We ran DFT (LDA) on rutile TiO2 ((101) epilayer with -2% biaxial strain, sp. gr. P21/c) (remark: not checked against measurements) and found that its strain energy relative to the stress-free cell is 31.1 meV per formula unit and its mean in-plane stress (positive if tensile) is -8.5 GPa.